Calculated properties

InGaZnO₄ in a low-density amorphous state at 5.53 g/cm³, In atom (neighbours O at 2.08, 2.12, 2.12, 2.19, 2.24 and 2.60 Å; nearest metal Ga at 3.12 Å), defect-free, melt-quenched sample 3; LAK ΔSCF on r2SCAN geometries (remark: not checked against measurements; a learned potential made the glass); In 3d core-level shift (CLS) from the mean In binding energy in the pristine film: 0.23 eV
amorphous indium gallium zinc oxide with an atomic ratio of In:Ga:Zn = 2:1:2, In atom (neighbours O at 2.11, 2.19, 2.24, 2.26 and 2.27 Å; H at 1.86 Å; nearest metal In at 3.26 Å; 1.86 Å from the defect) at interstitial H (charge -1; as H on metal; nearest metals In at 1.9 Å, In at 2.0 Å, Zn at 3.1 Å, Zn at 3.3 Å and Zn at 3.5 Å); LAK ΔSCF on r2SCAN geometries (remark: not checked against measurements; a learned potential made the glass; usually not the lowest form at this charge; includes a lasting rearrangement of the glass; without the cell's charged background, about 0.2 eV higher per unit of positive charge); In 3d core-level shift (CLS) from the mean In binding energy in the pristine film: -0.07 eV
amorphous indium gallium zinc oxide with an atomic ratio of In:Ga:Zn = 1:1:4, In atom (with a share of the trapped electrons; neighbours O at 2.13, 2.13 and 2.14 Å; nearest metal In at 2.76 Å; 3.46 Å from the defect) at interstitial H (charge -1; as a hydroxyl; nearest metals Zn at 2.4 Å, Zn at 2.4 Å, Ga at 3.1 Å, In at 3.4 Å and Ga at 3.4 Å); HSE06 ΔSCF on r2SCAN geometries (remark: not checked against measurements; a learned potential made the glass; metals trap two of the electrons, and in HSE06 such forms are almost never as stable as charge +1; without the cell's charged background, about 0.2 eV higher per unit of positive charge); In 3d core-level shift (CLS) from the mean In binding energy in the pristine film: -0.27 eV
amorphous In-Ga-Zn oxide (In:Ga:Zn = 3:1:1), In atom (neighbours O at 2.10, 2.11, 2.20 and 2.21 Å; H at 1.82 Å; nearest metal In at 3.24 Å; 1.82 Å from the defect) at an O vacancy holding one H (charge +1; as H on metal; the missing O was bonded to 1 In and 3 Zn; nearest metals Zn at 2.0 Å, Zn at 2.1 Å, Zn at 2.4 Å, In at 2.5 Å and In at 3.0 Å); LAK ΔSCF on r2SCAN geometries (remark: not checked against measurements; a learned potential made the glass; without the cell's charged background, about 0.2 eV higher per unit of positive charge); In 3d core-level shift (CLS) from the mean In binding energy in the pristine film: 0.22 eV